Computed values

r²SCAN+U and HSE06 predicts that MnIn₂TiO₆ (R3, No. 146) has a stiffness coefficient c11 of 292 GPa, a stiffness coefficient c12 of 154 GPa, a stiffness coefficient c13 of 107 GPa, a stiffness coefficient c33 of 220 GPa, a stiffness coefficient c44 of 57.3 GPa and a stiffness coefficient c14 of 14.7 GPa. DFT (r2SCAN) gives Sr₂YGaS₅ (Cmc2₁, No. 36) a stiffness coefficient c44 of 23.5 GPa, a stiffness coefficient c55 of 39.0 GPa and a stiffness coefficient c66 of 32.3 GPa.